Compound & Space group & Theory & Remark & Result \\
\hline
Sc2AlInN4 & Pm & PET-OMAD-S (machine-learned potential) & - & shear modulus (Hill average) 49.70 GPa; Young's modulus (Hill average) 134.0 GPa; highest zone-centre vibration of the computed cell 650.8 cm⁻¹; energy of mixing from ScInN2 and ScAlN2 in the Pmc21 structure 39.13 meV/atom; Poisson's ratio (Hill average) 0.348; longitudinal speed of sound in a polycrystal 6.923 km/s \\
SrAu2AgGe & Imm2 & PET-OMAD-S (machine-learned potential) & - & shear modulus (Hill average) 16.10 GPa; Young's modulus (Hill average) 45.13 GPa; Poisson's ratio (Hill average) 0.402; longitudinal speed of sound in a polycrystal 3.093 km/s; transverse speed of sound in a polycrystal 1.254 km/s; elastic Debye temperature 152.1 K \\
monoclinic Cd$_{6}$S$_{5}$Se & Cm, no. 8 & Stillinger-Weber (force field) & - & shear modulus (Hill average) 39.68 GPa; Young's modulus (Hill average) 97.46 GPa; Poisson's ratio (Hill average) 0.228; longitudinal speed of sound in a polycrystal 4.747 km/s; transverse speed of sound in a polycrystal 2.817 km/s; elastic Debye temperature 316.4 K \\
monoclinic MgCd$_{2}$STe$_{2}$ & Cm, no. 8 & PET-MAD-S 1.6 (machine-learned potential) & - & shear modulus (Hill average) 13.83 GPa; Young's modulus (Hill average) 37.46 GPa; Poisson's ratio (Hill average) 0.355; longitudinal speed of sound in a polycrystal 3.579 km/s; transverse speed of sound in a polycrystal 1.698 km/s; elastic Debye temperature 181.1 K \\
rhombohedral V$_{7}$Co$_{6}$ & R-3m, no. 166 & MACE-MPA-0 (machine-learned potential) & - & shear modulus (Hill average) 78.29 GPa; Young's modulus (Hill average) 206.3 GPa; elastic constant C11 317.9 GPa; elastic constant C12 130.7 GPa; elastic constant C13 127.9 GPa; elastic constant C33 286.2 GPa \\
orthorhombic RbKAuAs & Ama2, no. 40 & PET-OMat-S+D3(BJ) (machine-learned potential) & - & shear modulus (Hill average) 10.42 GPa; Young's modulus (Hill average) 26.85 GPa; Poisson's ratio (Hill average) 0.288; longitudinal speed of sound in a polycrystal 2.538 km/s; transverse speed of sound in a polycrystal 1.385 km/s; elastic Debye temperature 147.5 K \\
rhombohedral Zn$_{3}$Al$_{2}$Se$_{6}$ & R3, no. 146 & PBEsol & - & shear modulus (Hill average) 24.25 GPa; Young's modulus (Hill average) 61.58 GPa; elastic constant C11 74.06 GPa; elastic constant C12 29.63 GPa \\
Na2AgCl3 & Immm & PBEsol & - & shear modulus (Hill average) 12.84 GPa; Young's modulus (Hill average) 34.21 GPa; Poisson's ratio (Hill average) 0.332; longitudinal speed of sound in a polycrystal 3.878 km/s; transverse speed of sound in a polycrystal 1.946 km/s \\
cubic TiRhAs & F-43m, no. 216 & LDA & - & shear modulus (Hill average) 61.79 GPa; Young's modulus (Hill average) 166.7 GPa; elastic constant C11 241.3 GPa; elastic constant C12 154.6 GPa; elastic constant C44 78.36 GPa; Poisson's ratio (Hill average) 0.349 \\
Ni5Au & Cmmm & r2SCAN & doubtful & shear modulus (Hill average) 80.12 GPa; Young's modulus (Hill average) 211.3 GPa; Poisson's ratio (Hill average) 0.319; longitudinal speed of sound in a polycrystal 5.105 km/s; transverse speed of sound in a polycrystal 2.634 km/s; elastic Debye temperature 386.2 K \\
RuCu3Ni5 & Imm2 & MACE-MPA-0 (machine-learned potential) & - & shear modulus (Hill average) 72.80 GPa; Young's modulus (Hill average) 191.2 GPa; highest zone-centre vibration of the computed cell 229.5 cm⁻¹; energy of mixing from RuNi8 and RuCu8 in the I4/mmm structure 34.41 meV/atom; Poisson's ratio (Hill average) 0.313; longitudinal speed of sound in a polycrystal 5.376 km/s \\
rhombohedral BaRhPt$_{2}$Ga$_{4}$ & R-3m, no. 166 & MACE-MPA-0 (machine-learned potential) & - & shear modulus (Hill average) 33.69 GPa; Young's modulus (Hill average) 88.53 GPa; elastic constant C11 151.5 GPa; elastic constant C12 77.78 GPa; elastic constant C13 51.21 GPa; elastic constant C33 89.33 GPa \\
monoclinic YSc$_{2}$H$_{3}$I$_{6}$ & Cm, no. 8 & PET-OMat-S+D3(BJ) (machine-learned potential) & - & shear modulus (Hill average) 16.29 GPa; Young's modulus (Hill average) 41.51 GPa; energy of mixing from ScHI2 and YHI2 in the R3m structure 6.690 meV/atom; Poisson's ratio (Hill average) 0.274 \\
monoclinic CaMgAuIn & C2/m, no. 12 & PET-OMAD-S (machine-learned potential) & - & shear modulus (Hill average) 22.35 GPa; Young's modulus (Hill average) 58.61 GPa; Poisson's ratio (Hill average) 0.311; longitudinal speed of sound in a polycrystal 3.482 km/s; transverse speed of sound in a polycrystal 1.824 km/s; elastic Debye temperature 212.8 K \\
trigonal CsLiSnCl$_{6}$ & P312, no. 149 & MACE-MPA-0+D3(BJ) (machine-learned potential) & - & shear modulus (Hill average) 6.42 GPa; Young's modulus (Hill average) 16.77 GPa; elastic constant C11 29.00 GPa; elastic constant C12 12.62 GPa; elastic constant C13 9.89 GPa; elastic constant C33 15.27 GPa \\
trigonal HfTa$_{3}$C$_{2}$ & P-3m1, no. 164 & MACE-MPA-0 (machine-learned potential) & - & shear modulus (Hill average) 90.36 GPa; Young's modulus (Hill average) 237.9 GPa; elastic constant C11 406.1 GPa; elastic constant C12 138.0 GPa; elastic constant C13 127.9 GPa; elastic constant C33 351.4 GPa \\
MgHgZn6S4Se4 & Fmm2 & PET-OMat-S (machine-learned potential) & - & shear modulus (Hill average) 25.60 GPa; Young's modulus (Hill average) 66.92 GPa; highest zone-centre vibration of the computed cell 345.5 cm⁻¹; energy of mixing from HgZn3S2Se2 and MgZn3S2Se2 in the Pmm2 structure -0.586 meV/atom; Poisson's ratio (Hill average) 0.307; longitudinal speed of sound in a polycrystal 4.382 km/s \\
U4Sb4Bi3As & I-42m & PET-OMat-S (machine-learned potential) & - & shear modulus (Hill average) 31.76 GPa; Young's modulus (Hill average) 82.73 GPa; highest zone-centre vibration of the computed cell 148.4 cm⁻¹; energy of mixing from USbBi and USbAs in the P4/nmm structure 14.53 meV/atom; Poisson's ratio (Hill average) 0.302; longitudinal speed of sound in a polycrystal 3.229 km/s \\
HfTi3P2 & I4mm & SevenNet-0 (machine-learned potential) & - & shear modulus (Hill average) 61.98 GPa; Young's modulus (Hill average) 163.3 GPa; elastic constant C11 200.7 GPa; elastic constant C12 130.9 GPa; elastic constant C13 102.5 GPa; elastic constant C33 269.6 GPa \\
CoPd4Al5 & P4/mmm & MACE-MPA-0 (machine-learned potential) & - & shear modulus (Hill average) 52.29 GPa; Young's modulus (Hill average) 141.4 GPa; elastic constant C11 203.6 GPa; elastic constant C12 131.0 GPa; elastic constant C13 146.4 GPa; elastic constant C33 184.4 GPa \\
monoclinic ScTiAs$_{2}$ & C2/m, no. 12 & PET-MAD-S 1.6 (machine-learned potential) & - & shear modulus (Hill average) 61.47 GPa; Young's modulus (Hill average) 151.2 GPa; highest zone-centre vibration of the computed cell 285.7 cm⁻¹; energy of mixing from ScAs and TiAs in the P63/mmc structure 41.23 meV/atom; Poisson's ratio (Hill average) 0.230; longitudinal speed of sound in a polycrystal 5.765 km/s \\
monoclinic IrAg$_{2}$Zn$_{6}$ & C2/m, no. 12 & SevenNet-l3i5 (machine-learned potential) & - & shear modulus (Hill average) 18.08 GPa; Young's modulus (Hill average) 51.42 GPa; highest zone-centre vibration of the computed cell 178.6 cm⁻¹; Poisson's ratio (Hill average) 0.422; longitudinal speed of sound in a polycrystal 3.708 km/s; transverse speed of sound in a polycrystal 1.363 km/s \\
tetragonal BaPdTe & I4$_{1}$md, no. 109 & PBEsol & - & shear modulus (Hill average) 24.94 GPa; Young's modulus (Hill average) 65.75 GPa; elastic constant C11 93.52 GPa; elastic constant C12 33.11 GPa; elastic constant C13 44.51 GPa \\
tetragonal Ba$_{2}$AgO$_{4}$ & I4/mmm, no. 139 & SevenNet-l3i5 (machine-learned potential) & - & shear modulus (Hill average) 35.79 GPa; Young's modulus (Hill average) 92.73 GPa; elastic constant C11 141.5 GPa; elastic constant C12 51.67 GPa; elastic constant C13 43.47 GPa; elastic constant C33 122.6 GPa \\
orthorhombic K$_{2}$AgAuSe$_{2}$ & Amm2, no. 38 & r2SCAN & - & shear modulus (Hill average) 17.41 GPa; Young's modulus (Hill average) 44.56 GPa; Poisson's ratio (Hill average) 0.279; longitudinal speed of sound in a polycrystal 3.219 km/s; transverse speed of sound in a polycrystal 1.781 km/s; elastic Debye temperature 196.3 K \\
tetragonal YGe$_{2}$TaO$_{8}$ & I-4m2, no. 119 & PBEsol & - & shear modulus (Hill average) 84.40 GPa; Young's modulus (Hill average) 221.9 GPa; elastic constant C11 356.5 GPa; elastic constant C12 68.82 GPa \\
orthorhombic Ag$_{3}$SF$_{2}$ & Immm, no. 71 & PET-MAD-S 1.6 (machine-learned potential) & - & shear modulus (Hill average) 10.51 GPa; Young's modulus (Hill average) 30.17 GPa; Poisson's ratio (Hill average) 0.436; longitudinal speed of sound in a polycrystal 3.671 km/s; transverse speed of sound in a polycrystal 1.239 km/s; elastic Debye temperature 166.8 K \\
monoclinic Ca$_{2}$RuIrO$_{6}$ & C2/m, no. 12 & MACE-MPA-0 (machine-learned potential) & - & shear modulus (Hill average) 64.09 GPa; Young's modulus (Hill average) 168.4 GPa; highest zone-centre vibration of the computed cell 565.9 cm⁻¹; Poisson's ratio (Hill average) 0.314; longitudinal speed of sound in a polycrystal 5.925 km/s; transverse speed of sound in a polycrystal 3.085 km/s \\
tetragonal Mo$_{10}$B$_{4}$AsP & I422, no. 97 & PET-OMat-S (machine-learned potential) & - & shear modulus (Hill average) 105.0 GPa; Young's modulus (Hill average) 277.1 GPa; highest zone-centre vibration of the computed cell 581.2 cm⁻¹; energy of mixing from Mo5B2P and Mo5B2As in the I4/mcm structure 1.686 meV/atom; Poisson's ratio (Hill average) 0.320; longitudinal speed of sound in a polycrystal 6.617 km/s \\
tetragonal HgGa$_{2}$Po$_{4}$ & I-42m, no. 121 & PET-MAD-S 1.6 (machine-learned potential) & - & shear modulus (Hill average) 13.83 GPa; Young's modulus (Hill average) 36.19 GPa; elastic constant C11 46.51 GPa; elastic constant C12 32.32 GPa; elastic constant C13 23.58 GPa; elastic constant C33 37.00 GPa \\
Sc5Sb4S & Immm & MACE-MPA-0 (machine-learned potential) & - & shear modulus (Hill average) 41.21 GPa; Young's modulus (Hill average) 102.3 GPa; highest zone-centre vibration of the computed cell 222.1 cm⁻¹; Poisson's ratio (Hill average) 0.241; longitudinal speed of sound in a polycrystal 4.856 km/s; transverse speed of sound in a polycrystal 2.836 km/s \\
hexagonal Hf$_{4}$C$_{2}$AsS & P-6m2, no. 187 & SevenNet-l3i5 (machine-learned potential) & - & shear modulus (Hill average) 78.83 GPa; Young's modulus (Hill average) 204.4 GPa; elastic constant C11 268.8 GPa; elastic constant C12 110.1 GPa; elastic constant C13 128.1 GPa; elastic constant C33 235.5 GPa \\